Calculated properties

ilmenite CdSnO3 (space group R-3), (0001) surface, 10.0 Å film by GGA-PBEsol -> E_vac − E_VBM 6.45 eV
theta-Al2O3, (001) face, d_slab = 5.4 Å by LDA -> E_vac − E_VBM 6.89 eV
Al3PAs2 (space group P3m1), neutral P vacancy, 24-atom cell by r²SCAN -> average outward relaxation of the first-neighbor shell around the defect -0.134 Å, displacement d_max of the most displaced host atom 0.459 Å
Cl4 Mn1 Zn1 (space group C2/m, No. 12), two-dimensional structure, 2L by r2SCAN+rVV10 -> magnetization M 0.83 μB per atom
alpha-SnO (space group P4/nmm), sheet, 1 layer by GGA-PBEsol (remark: doubtful: it includes the strain energy of another functional's geometry) -> formation enthalpy -1.25 eV/atom
TaVO5 (space group P21/m), (010) surface, 7.4 Å film by LDA -> EA 5.30 eV
3R-MoS2 (space group R3m, No. 160), two-dimensional structure, 2L by SevenNet-l3i5+D3(BJ) (machine-learned potential) -> cleavage energy E_cl 0.55 J/m2
lonsdaleite (C) (space group P63/mmc), (0001) surface, 6.2 Å film, hydrogen-capped by SCC-DFTB+LJ (tight binding) -> calculated electronic band gap 7.68 eV [measured: bulk C (diamond, Fd-3m): band gap 5.6 eV (300 K)]
Sc2TiSiO7 (space group Cm) by PBE+U -> mean atomic volume 12.6 Å³ per atom
Ru2 Sc1 Ta1 (space group Fm-3m, No. 225) by r2SCAN+SOC (remark: doubtful: it includes the strain energy of another functional's geometry) -> formation enthalpy -0.69 eV/atom
Co1 Te1 (space group P6_3/mmc, No. 194) by PET-OMat-S (machine-learned potential) -> mean atomic volume 17.5 Å³ per atom
S2 Sn1 (space group I4_1/amd, No. 141) by r²SCAN -> a 7.380 Å, unit-cell edge length c 10.43 Å
Mo1 S2 Se2 W1 (space group Pm, No. 6), two-dimensional structure, 2L by rev-vdW-DF2 -> cleavage energy E_cl 0.41 J/m2
C5 Si4 Sn1 (space group I-4, No. 82), neutral carbon vacancy (next to 3 Si and 1 Sn), relative to the pure elements, supercell of 30 atoms by LDA (remark: doubtful: it includes the strain energy of another functional's geometry) -> defect formation enthalpy ΔH_f 3.32 eV
MgZnO2 (space group P3m1), (11-20) surface, 9.8 Å film by PBEsol+D3(BJ) -> E_vac − E_VBM 5.65 eV
Al3 Ga1 N4 (space group Pm, No. 6) by GGA-PBE -> bulk modulus 189 GPa
ε-Ni3N, (11-20) face, d_slab = 6.9 Å by MACE-MPA-0 (machine-learned potential) -> γ_surf 2.13 J/m2
3R-WS2 (space group R3m, No. 160), two-dimensional structure, 3L by PW91 -> calculated min. direct gap 1.786 eV [measured: bulk WS2 (3R, R3m): smallest direct gap 2.06 eV (77 K, A exciton transition energy, exciton binding not added)]
γ-InSe (space group R3m), sheet, 1 layer by TPSS (remark: doubtful: it includes the strain energy of another functional's geometry) -> formation enthalpy -0.52 eV/atom
Bi2Sb4Te9 (space group P-1), I substituting for Te (site 3 of 5), 1 in 18 by r2SCAN+rVV10 (remark: doubtful: it includes the strain energy of another functional's geometry) -> ΔE_sub -0.07 eV
diamond cubic Si, (111) face, 15.8 Å film with H-terminated surfaces by GGA-PBEsol -> E_vac − E_VBM 4.70 eV
As1 Ge2 P1 (space group Cm, No. 8) by r2SCAN+D3(BJ) -> calculated min. direct gap 0.560 eV
Mo1 Te8 Zr1 (space group P422, No. 89) by vdW-DF-C09 -> mean atomic volume 29.6 Å³ per atom
Al2 Li1 Na1 O4 (space group C2/m, No. 12), (010) face, d_slab = 4.3 Å by GGA-PBEsol -> EA 2.55 eV